Relaxed structures from a DFT study of N on O's site next to interstitial Li in SiO2 (P3221)

They can include metastable forms and reference structures, such as a clean host or a free molecule. Learned potentials proposed many of the starting structures, and made any amorphous part.

A periodic cell (LiNO95Si48, charge +1, net moment 1 μB), relaxed in HSE06:
145
Lattice="-12.4556 4.3147 0 -2.4911 -12.9442 0 7.4733 4.3147 10.9336" pbc="T T T"
Si -6.19 -10.679 0.018
Si -8.656 -6.37 0.002
Si -13.612 -6.318 0.021
Si -3.671 -6.347 0.021
Si -11.15 -2.057 0.022
Si -6.183 -2.055 0.005
Si -1.221 -2.119 0.014
Si -8.644 2.22 0.029
O -4.739 -10.427 0.669
O -12.194 -6.088 0.72
O -7.23 -6.111 0.701
O -2.249 -6.08 0.728
O -9.729 -1.784 0.726
O -4.759 -1.782 0.711
O -12.241 2.506 0.678
O -7.233 2.463 0.747
O -2.263 -11.142 1.072
O -9.719 -6.845 1.122
O -4.74 -6.824 1.13
O -12.218 -2.528 1.133
O -7.242 -2.527 1.124
O -2.294 -2.524 1.123
O -9.754 1.777 1.105
O -4.73 1.802 1.159
Si -3.684 -10.885 1.802
Si -11.132 -6.582 1.841
Si -6.172 -6.576 1.825
Si -1.185 -6.576 1.835
Si -8.662 -2.262 1.835
Si -3.716 -2.252 1.844
Si -11.172 2.043 1.814
Si -6.158 2.029 1.869
O -1.676 -7.957 2.503
O -11.649 -7.949 2.513
O -6.661 -7.948 2.515
O -9.149 -3.63 2.533
O 0.789 -3.631 2.513
O -1.674 0.68 2.476
O -4.203 -3.61 2.551
O -6.618 0.661 2.579
O -3.547 -9.744 2.925
O 1.415 -1.103 2.912
O -11.003 -5.441 2.968
O -6.058 -5.428 2.953
O -1.049 -5.444 2.978
O -8.523 -1.114 2.958
O -3.55 -1.096 2.951
O -6.042 3.199 2.969
Si -7.588 -8.631 3.644
Si -2.607 -8.638 3.628
Si -2.59 0.008 3.625
Si -10.099 4.306 3.63
Si -10.075 -4.319 3.655
Si -5.127 -4.325 3.664
Si -0.112 -4.326 3.659
Si -7.592 -0.016 3.673
O -8.539 -7.524 4.331
O -3.544 -7.528 4.32
O -8.535 1.099 4.349
O -3.513 1.125 4.326
O 1.411 1.096 4.321
O -11.025 -3.222 4.353
O -6.07 -3.236 4.39
O -1.042 -3.219 4.364
O -1.676 -9.327 4.749
O -1.633 -0.679 4.725
O -9.138 -4.995 4.784
O -4.185 -5.017 4.775
O 0.848 -5.007 4.766
O -6.696 -0.714 4.821
O -9.174 3.613 4.753
O -4.157 3.64 4.77
Si -3.676 -6.387 5.448
Si 1.294 2.247 5.445
Si -8.664 -6.379 5.452
Si 1.291 -6.385 5.468
Si -6.183 -2.076 5.5
Si -1.155 -2.034 5.452
Si -8.665 2.26 5.462
Si -3.666 2.266 5.455
O -7.225 -6.143 6.15
O -7.234 2.537 6.149
O 2.733 2.488 6.131
O -2.262 -6.118 6.163
O -9.745 -1.857 6.21
O -4.753 -1.813 6.187
O 0.267 -1.78 6.16
O -2.252 2.526 6.176
O -4.735 -6.88 6.568
O 0.226 -6.838 6.587
O -2.23 -2.463 6.576
O 2.745 -2.524 6.598
O -4.745 1.782 6.552
O 0.241 1.796 6.578
O -7.224 6.11 6.59
O -7.231 -2.545 6.651
Si -6.161 -6.628 7.254
Si -1.199 -6.569 7.287
Si 1.317 -2.252 7.291
Si -8.66 -2.229 7.32
Si -3.645 -2.211 7.282
Si 3.788 2.041 7.258
Si -6.165 2.057 7.256
Si -1.181 2.06 7.287
O -1.669 -7.931 8.004
O -4.081 -3.589 8.018
O 0.817 -3.614 7.993
O -6.661 0.7 7.967
O -1.658 0.698 8
O 3.319 0.704 8.009
O -4.139 5.002 8.041
O 3.398 -7.906 8.149
O 3.907 3.242 8.346
N -6.111 -5.357 8.43
O -1.071 -5.401 8.391
O 3.922 -5.384 8.423
O -3.551 -1.067 8.407
O 1.448 -1.099 8.411
O -6.021 3.202 8.384
O -1.052 3.216 8.403
Si 2.301 -8.637 9.125
Si -4.969 -4.277 9.146
Si -0.126 -4.308 9.101
Si -7.578 0.038 9.109
Si -2.595 0.019 9.121
Si 2.376 0.007 9.121
Si -5.103 4.286 9.125
Si -0.116 4.313 9.111
Li -7.566 -4.264 9.284
O -6.005 -3.207 9.84
O -1.061 -3.211 9.816
O 3.953 -3.187 9.836
O -3.535 1.118 9.826
O 1.435 1.112 9.816
O -6.07 5.38 9.815
O -1.061 5.419 9.81
O 1.386 -7.56 9.857
O 0.801 -5.024 10.214
O -6.62 -0.674 10.201
O -1.676 -0.692 10.237
O 3.313 -0.674 10.244
O 0.809 3.628 10.239
O 5.827 3.583 10.175
O -4.116 -5.014 10.272
O -4.18 3.621 10.26

A periodic cell (LiNO95Si48), relaxed in HSE06:
145
Lattice="-12.4556 4.3147 0 -2.4911 -12.9442 0 7.4733 4.3147 10.9336" pbc="T T T"
Si -3.67 -6.354 0.007
Si -11.151 -2.062 0.007
Si -6.18 -2.059 0.005
O -12.217 -6.059 0.649
O -4.737 -10.416 0.686
O -7.24 -6.124 0.707
O -2.256 -6.093 0.741
O -9.731 -1.79 0.72
O -4.759 -1.78 0.707
O -12.216 2.516 0.725
O -7.242 2.534 0.685
O -2.246 -11.116 1.101
O -9.738 -6.813 1.112
O -4.742 -6.839 1.111
O -12.218 -2.509 1.134
O -7.24 -2.531 1.129
O -2.259 -2.493 1.098
O -9.723 1.787 1.128
O -4.741 1.813 1.08
Si -3.674 -10.878 1.806
Si -11.178 -6.555 1.778
Si -6.164 -6.577 1.817
Si -1.185 -6.572 1.843
Si -8.661 -2.258 1.83
Si -3.681 -2.241 1.811
Si -11.143 2.057 1.837
Si -6.159 2.078 1.788
O -11.711 -7.915 2.441
O -6.636 -7.934 2.541
O -1.663 -7.938 2.545
O -9.161 -3.61 2.55
O -4.147 -3.609 2.522
O 0.834 -3.632 2.542
O -6.635 0.703 2.48
O -1.664 0.7 2.51
O -3.55 -9.727 2.929
O -11.043 -5.421 2.92
O -6.028 -5.407 2.92
O -8.511 -1.097 2.946
O -3.552 -1.082 2.922
O -6.021 3.219 2.913
O -1.033 -5.434 2.987
O 1.453 -1.125 2.971
Si -7.582 -8.634 3.644
Si -10.091 -4.347 3.638
Si -5.082 -4.317 3.629
Si -7.538 0.01 3.609
Si -2.602 0.009 3.629
Si -10.041 4.309 3.628
Si -2.602 -8.647 3.651
Si -0.104 -4.311 3.659
O -8.528 -7.536 4.343
O -3.537 1.112 4.339
O -3.534 -7.549 4.369
O -11.046 -3.266 4.369
O -6.019 -3.226 4.352
O -0.993 -3.218 4.414
O -8.497 1.062 4.365
O 1.477 1.062 4.389
O -8.981 3.653 4.638
O -4.145 -5.021 4.735
O -6.597 -0.695 4.711
O -1.681 -0.702 4.738
O -1.665 -9.359 4.751
O -9.165 -5.033 4.76
O 0.892 -5.022 4.756
O -4.166 3.618 4.768
Si -6.164 -2.057 5.448
Si -8.673 -6.396 5.469
Si -3.683 -6.378 5.465
Si 1.253 -6.442 5.474
Si -1.182 -2.029 5.504
Li -9.892 0.143 5.497
Si 1.317 2.234 5.481
Si -8.615 2.313 5.483
Si -3.657 2.259 5.467
O -2.218 2.528 6.141
O -7.117 2.561 6.07
O -7.253 -6.116 6.174
O -2.268 -6.106 6.187
O -4.778 -1.792 6.209
O -9.775 -1.745 6.167
O 2.734 2.532 6.188
O 0.177 -1.695 6.264
N 2.74 -2.578 6.535
O -7.289 -2.498 6.52
O 0.195 -6.854 6.592
O -4.759 -6.823 6.578
O -2.294 -2.528 6.562
O -4.685 1.791 6.618
O 0.25 1.792 6.606
O -7.243 6.086 6.59
Si -6.181 -6.573 7.288
Si -1.227 -6.583 7.317
Si -3.691 -2.264 7.302
Si -8.675 -2.244 7.282
Si 1.335 -2.235 7.29
Si 3.791 2.036 7.301
Si -6.143 2.074 7.253
Si -1.186 2.05 7.285
O -6.67 0.714 7.942
O -1.702 -7.958 7.997
O 3.276 -7.925 7.952
O -4.171 -3.635 7.998
O 0.732 -3.61 7.953
O -1.702 0.693 7.977
O 3.287 0.679 7.998
O -4.156 5.004 7.996
O -6.058 -5.413 8.402
O -1.075 -5.447 8.441
O 3.916 -5.396 8.38
O -3.549 -1.117 8.425
O -6.033 3.213 8.396
O -1.077 3.197 8.417
O 3.943 3.192 8.419
O 1.407 -1.127 8.489
Si 2.384 -8.636 9.102
Si -5.116 -4.317 9.111
Si -0.133 -4.309 9.099
Si -7.596 0.036 9.072
Si -2.607 -0.007 9.112
Si 2.362 -0.015 9.128
Si -5.094 4.308 9.108
Si -0.144 4.301 9.122
O 1.453 -7.529 9.805
O -6.054 -3.206 9.802
O -1.083 -3.241 9.841
O 3.95 -3.185 9.818
O -3.541 1.087 9.839
O 1.436 1.109 9.824
O -6.021 5.416 9.821
O -1.076 5.415 9.816
O -4.195 -5.013 10.234
O 0.841 -4.998 10.191
O -6.66 -0.68 10.175
O -1.651 -0.693 10.215
O -4.162 3.611 10.226
O 0.789 3.62 10.245
O 5.844 3.633 10.2
O 3.326 -0.664 10.255
Si 1.316 -6.356 10.905
Si -1.187 -2.06 10.928
Si -6.175 -2.03 10.9
Si 6.3 2.266 10.926
Si -1.198 6.573 10.932

A periodic cell (LiNO95Si48, charge +1, net moment 1 μB), relaxed in DD-r2SCAN (41.7% exact exchange):
145
Lattice="-12.2604 4.2471 0 -2.4521 -12.7414 0 7.3562 4.2471 10.7833" pbc="T T T"
Si -6.082 -10.486 0.014
Si -13.382 -6.192 0.018
Si -3.604 -6.223 0.016
Si -1.198 -2.07 0.013
Si -10.963 -2 0.019
Si -6.075 -2 0.001
Si -8.493 2.208 0.025
O -4.618 -10.262 0.612
O -7.07 -6.013 0.649
O -12.009 2.468 0.625
O -11.956 -5.984 0.676
O -2.167 -5.981 0.673
O -9.529 -1.755 0.674
O -4.636 -1.754 0.657
O -7.068 2.421 0.694
O -2.181 -10.969 1.09
O -9.52 -6.737 1.141
O -4.62 -6.717 1.149
O -7.08 -2.488 1.145
O -9.556 1.75 1.122
O -11.98 -2.489 1.153
O -2.213 -2.493 1.152
O -4.605 1.775 1.182
Si -3.616 -10.734 1.769
Si -10.944 -6.5 1.815
Si -6.065 -6.495 1.796
Si -1.156 -6.493 1.805
Si -8.513 -2.25 1.807
Si -3.649 -2.24 1.819
Si -10.988 1.99 1.782
Si -6.046 1.975 1.842
O -11.489 -7.864 2.439
O -6.58 -7.865 2.44
O -1.675 -7.87 2.427
O 0.751 -3.614 2.435
O -1.675 0.632 2.398
O -9.029 -3.614 2.46
O -4.167 -3.593 2.48
O -6.535 0.608 2.506
O -3.521 -9.627 2.914
O -5.994 -5.383 2.947
O -3.525 -1.113 2.944
O 1.363 -1.123 2.903
O -10.854 -5.396 2.966
O -1.065 -5.393 2.966
O -8.418 -1.135 2.952
O -5.975 3.111 2.963
Si -7.499 -8.493 3.591
Si -2.596 -8.501 3.573
Si -5.081 -4.257 3.615
Si -0.143 -4.254 3.602
Si -9.945 -4.25 3.605
Si -7.501 -0.014 3.621
Si -2.581 0.014 3.569
Si -9.971 4.24 3.576
O -8.434 -7.363 4.23
O -3.518 -7.369 4.219
O -8.428 1.124 4.248
O 1.358 1.119 4.218
O -3.488 1.152 4.223
O -10.881 -3.131 4.254
O -6.008 -3.146 4.294
O -1.055 -3.121 4.258
O -1.676 -9.138 4.715
O -4.149 -4.899 4.748
O 0.802 -4.885 4.732
O -1.631 -0.618 4.691
O -9.057 3.6 4.722
O -4.118 3.63 4.74
O -9.018 -4.872 4.757
O -6.617 -0.66 4.791
Si -8.517 -6.255 5.375
Si -3.61 -6.266 5.371
Si 1.279 -6.259 5.389
Si -6.078 -2.019 5.425
Si -1.124 -1.971 5.37
Si -8.519 2.249 5.384
Si 1.283 2.235 5.364
Si -3.599 2.257 5.376
O -7.067 -6.044 6.027
O -2.182 -6.021 6.037
O 0.311 -1.746 6.03
O -7.078 2.501 6.026
O -2.171 2.491 6.048
O 2.734 2.45 6.002
O -9.548 -1.815 6.078
O -4.635 -1.778 6.061
O -4.616 -6.781 6.512
O 0.269 -6.73 6.535
O 2.746 -2.486 6.54
O -2.146 -2.416 6.519
O -4.627 1.755 6.497
O 0.282 1.767 6.52
O -7.067 6.014 6.533
O -7.076 -2.503 6.596
Si -6.054 -6.552 7.151
Si -1.171 -6.489 7.185
Si -8.52 -2.213 7.215
Si -3.574 -2.196 7.178
Si 1.305 -2.239 7.186
Si -6.06 2 7.154
Si -1.152 2.005 7.182
Si 3.737 1.984 7.151
O 0.775 -3.599 7.837
O -6.584 0.641 7.812
O -1.661 0.644 7.846
O -1.668 -7.851 7.851
O -4.033 -3.576 7.861
O 3.238 0.644 7.852
O -4.105 4.873 7.886
O 3.313 -7.822 7.996
O -1.086 -5.357 8.313
N -6.04 -5.306 8.342
O 3.83 -5.339 8.346
O -3.523 -1.093 8.33
O 1.394 -1.124 8.331
O -5.959 3.101 8.311
O -1.064 3.123 8.324
O 3.808 3.146 8.265
Si 2.227 -8.504 8.997
Si -4.906 -4.206 9.017
Si -0.156 -4.238 8.972
Si -7.489 0.038 8.98
Si -2.584 0.02 8.993
Si 2.307 0.006 8.99
Si -5.055 4.214 8.998
Si -0.144 4.245 8.983
Li -7.472 -4.18 9.172
O -1.075 -3.115 9.637
O -3.508 1.143 9.649
O 1.383 1.136 9.637
O -6.007 5.33 9.642
O -1.072 5.376 9.634
O 1.33 -7.4 9.681
O -5.922 -3.114 9.668
O 3.862 -3.093 9.657
O 0.761 -4.898 10.11
O -6.54 -0.618 10.096
O -1.672 -0.634 10.133
O 3.234 -0.618 10.137
O 0.771 3.613 10.134
O 5.7 3.562 10.071
O -4.063 -4.891 10.164
O -4.139 3.609 10.155
Si -1.152 -1.997 10.782

A periodic cell (LiNO95Si48), relaxed in DD-r2SCAN (41.7% exact exchange):
145
Lattice="-12.2604 4.2471 0 -2.4521 -12.7414 0 7.3562 4.2471 10.7833" pbc="T T T"
Si -3.6 -6.232 0.013
Si -10.962 -2.005 0.014
Si -6.071 -2.006 0.009
Si -1.141 -1.993 0.003
Si -8.522 2.246 0.004
O -4.611 -10.244 0.641
O -11.979 -5.974 0.612
O -7.078 2.495 0.639
O -7.079 -6.026 0.663
O -2.172 -5.993 0.697
O -9.53 -1.758 0.682
O -4.634 -1.754 0.659
O -11.975 2.481 0.689
O -2.165 -10.948 1.13
O -9.537 -6.716 1.137
O -4.62 -6.731 1.143
O -2.174 -2.459 1.133
O -4.613 1.79 1.105
O -11.977 -2.475 1.162
O -7.078 -2.488 1.16
O -9.52 1.762 1.159
Si -3.605 -10.73 1.786
Si -10.987 -6.486 1.758
Si -6.056 -6.498 1.798
Si -1.152 -6.493 1.821
Si -8.511 -2.242 1.815
Si -3.612 -2.233 1.79
Si -10.952 2.003 1.823
Si -6.045 2.022 1.764
O -11.541 -7.844 2.377
O -6.542 0.643 2.404
O -1.669 0.648 2.441
O -6.56 -7.856 2.469
O -1.661 -7.856 2.474
O -9.04 -3.593 2.485
O -4.108 -3.601 2.451
O 0.803 -3.616 2.481
O -3.519 -9.618 2.934
O -10.89 -5.387 2.921
O -5.964 -5.367 2.928
O -3.526 -1.111 2.926
O -5.954 3.121 2.919
O -1.041 -5.388 2.985
O -8.4 -1.114 2.953
O 1.41 -1.148 2.981
Si -7.491 -8.504 3.6
Si -2.59 -8.508 3.605
Si -9.959 -4.286 3.593
Si -5.034 -4.249 3.584
Si -0.126 -4.248 3.616
Si -7.437 0.016 3.56
Si -2.593 0.006 3.584
Si -9.909 4.244 3.589
O -5.954 -3.127 4.25
O -3.512 1.13 4.25
O -8.421 -7.383 4.254
O -3.508 -7.383 4.269
O -10.907 -3.187 4.276
O -1.003 -3.133 4.323
O -8.378 1.102 4.262
O 1.425 1.098 4.286
O -8.869 3.649 4.637
O -1.664 -9.161 4.735
O -9.042 -4.916 4.738
O -4.111 -4.895 4.72
O 0.858 -4.916 4.73
O -1.678 -0.651 4.716
O -6.516 -0.632 4.695
O -4.118 3.601 4.743
Si -8.523 -6.276 5.4
Si -3.613 -6.252 5.394
Si 1.242 -6.333 5.406
Si -6.05 -1.998 5.376
Si -1.145 -1.974 5.435
Li -9.715 0.144 5.411
Si -3.588 2.244 5.398
Si 1.308 2.228 5.41
Si -8.459 2.3 5.418
O -6.956 2.524 5.964
O -2.138 2.486 6.027
O -7.09 -6.023 6.056
O -2.183 -6.008 6.065
O -4.643 -1.765 6.079
O -9.578 -1.732 6.051
O 0.238 -1.663 6.133
O 2.738 2.495 6.071
O -4.633 -6.721 6.533
N 2.758 -2.555 6.496
O -7.12 -2.459 6.477
O -2.197 -2.485 6.529
O -7.082 5.988 6.544
O 0.237 -6.758 6.55
O -4.566 1.764 6.569
O 0.292 1.763 6.557
Si -6.069 -6.496 7.194
Si -1.199 -6.504 7.222
Si -8.523 -2.234 7.188
Si -3.617 -2.25 7.207
Si 1.334 -2.225 7.196
Si -6.032 2.019 7.164
Si -1.155 1.992 7.19
Si 3.744 1.984 7.207
O 3.215 -7.846 7.816
O 0.693 -3.593 7.801
O -1.694 0.635 7.834
O -6.578 0.66 7.808
O -1.709 -7.873 7.856
O -4.129 -3.618 7.854
O 3.211 0.632 7.86
O -4.111 4.881 7.855
O -5.987 -5.371 8.329
O 3.831 -5.351 8.306
O -5.963 3.123 8.328
O -1.091 3.102 8.345
O 3.857 3.107 8.345
O -1.085 -5.399 8.365
O 1.362 -1.15 8.409
O -3.523 -1.136 8.352
Si 2.324 -8.498 8.984
Si -5.061 -4.25 8.99
Si -0.16 -4.238 8.972
Si -7.502 0.035 8.953
Si -2.594 -0.005 8.992
Si 2.297 -0.017 9.009
Si -5.04 4.241 8.992
Si -0.174 4.23 9.003
O 1.408 -7.365 9.633
O -5.986 -3.12 9.635
O -1.094 -3.144 9.664
O 3.862 -3.099 9.656
O -3.509 1.116 9.669
O 1.381 1.124 9.659
O -5.95 5.375 9.655
O -1.091 5.364 9.655
O -4.147 -4.893 10.133
O 0.807 -4.871 10.087
O -6.577 -0.63 10.081
O -1.653 -0.638 10.121
O -4.119 3.6 10.135
O 0.755 3.601 10.143
O 5.727 3.619 10.109
O 3.249 -0.615 10.155
Si 1.313 -6.226 10.756
Si -6.066 -1.98 10.757
Si -1.156 -2.005 10.781

A periodic cell (LiNO95Si48, charge +1, net moment 1 μB), relaxed in r2SCAN:
145
Lattice="-12.2978 4.2601 0 -2.4596 -12.7802 0 7.3787 4.2601 10.8319" pbc="T T T"
Si -6.096 -10.503 0.016
Si -13.415 -6.199 0.019
Si -3.611 -6.234 0.016
Si -1.199 -2.067 0.015
Si -10.989 -1.997 0.019
Si -6.085 -1.998 0.001
Si -8.51 2.222 0.024
O -4.604 -10.284 0.589
O -7.065 -6.021 0.629
O -2.148 -5.994 0.65
O -4.62 -1.751 0.636
O -12.021 2.487 0.603
O -11.965 -5.985 0.661
O -9.529 -1.752 0.652
O -7.06 2.44 0.673
O -2.16 -11.017 1.116
O -9.558 1.741 1.149
O -9.521 -6.768 1.168
O -4.609 -6.749 1.179
O -11.988 -2.507 1.181
O -7.072 -2.508 1.173
O -2.19 -2.513 1.187
O -4.59 1.779 1.216
Si -3.62 -10.778 1.776
Si -10.971 -6.528 1.825
Si -6.078 -6.525 1.806
Si -1.154 -6.524 1.811
Si -8.531 -2.268 1.815
Si -3.655 -2.258 1.829
Si -11.016 1.985 1.788
Si -6.058 1.974 1.853
O -11.528 -7.915 2.426
O -6.608 -7.916 2.432
O -1.682 -7.924 2.414
O -9.059 -3.653 2.449
O 0.746 -3.654 2.421
O -1.688 0.606 2.384
O -4.184 -3.635 2.469
O -6.557 0.584 2.496
O -3.553 -9.675 2.948
O 1.346 -1.145 2.937
O -10.906 -5.432 3.006
O -6.036 -5.418 2.984
O -1.095 -5.427 2.997
O -8.466 -1.156 2.986
O -3.56 -1.135 2.982
O -6.02 3.107 3.002
Si -7.536 -8.517 3.611
Si -2.615 -8.527 3.587
Si -9.985 -4.262 3.623
Si -5.108 -4.272 3.633
Si -0.161 -4.266 3.613
Si -7.535 -0.014 3.637
Si -2.602 0.015 3.584
Si -10.012 4.253 3.591
O -8.48 -7.365 4.237
O -3.549 -7.373 4.212
O -1.086 -3.11 4.25
O -8.476 1.145 4.244
O 1.339 1.14 4.214
O -3.524 1.175 4.219
O -10.937 -3.121 4.25
O -6.049 -3.138 4.291
O -1.64 -0.587 4.734
O -1.685 -9.139 4.759
O -9.048 -4.854 4.804
O -4.166 -4.887 4.794
O 0.793 -4.871 4.773
O -6.641 -0.633 4.835
O -9.087 3.64 4.765
O -4.136 3.668 4.786
Si -8.535 -6.258 5.407
Si -3.613 -6.277 5.395
Si 1.286 -6.264 5.411
Si -6.092 -2.015 5.449
Si -1.121 -1.965 5.391
Si -8.539 2.266 5.408
Si -3.604 2.274 5.401
Si 1.293 2.25 5.387
O -7.057 -6.049 6.034
O -2.158 -6.029 6.041
O 0.341 -1.743 6.029
O -7.071 2.518 6.031
O 2.771 2.465 6.003
O -9.55 -1.798 6.074
O -4.624 -1.774 6.067
O -2.149 2.509 6.052
O -4.601 -6.819 6.561
O 0.3 -6.76 6.589
O -7.077 -2.521 6.645
O 2.782 -2.503 6.592
O -2.123 -2.431 6.571
O -4.612 1.747 6.551
O 0.312 1.76 6.572
O -7.06 6.032 6.594
Si -6.059 -6.576 7.189
Si -1.167 -6.52 7.218
Si 1.314 -2.256 7.215
Si -8.546 -2.226 7.242
Si -3.577 -2.212 7.21
Si -6.071 1.994 7.187
Si -1.149 1.999 7.214
Si 3.751 1.979 7.185
O 0.771 -3.639 7.847
O -6.609 0.615 7.826
O -1.676 -7.906 7.862
O -4.04 -3.62 7.872
O -1.671 0.616 7.856
O 3.245 0.613 7.863
O -4.119 4.865 7.905
O 3.303 -7.871 8.004
O 3.781 3.137 8.328
O -1.111 -5.394 8.376
O 3.818 -5.374 8.405
N -6.071 -5.335 8.391
O -3.556 -1.117 8.392
O 1.372 -1.146 8.389
O -5.997 3.093 8.371
O -1.088 3.111 8.385
Si 2.209 -8.529 9.037
Si -0.168 -4.249 9.012
Si -7.526 0.038 9.02
Si -2.603 0.021 9.033
Si 2.301 0.004 9.029
Si -5.083 4.228 9.042
Si -0.154 4.255 9.023
Si -4.929 -4.224 9.051
Li -7.505 -4.19 9.204
O 1.301 -7.402 9.706
O -5.949 -3.103 9.688
O -1.101 -3.104 9.656
O 3.845 -3.086 9.675
O -3.542 1.166 9.667
O 1.366 1.158 9.656
O -6.053 5.361 9.667
O -1.095 5.408 9.654
O 5.703 3.598 10.138
O -4.078 -4.881 10.232
O 0.761 -4.879 10.18
O -6.567 -0.59 10.165
O -1.681 -0.605 10.202
O 3.236 -0.593 10.206
O -4.156 3.649 10.225
O 0.771 3.652 10.203
Si -1.15 -1.992 10.83
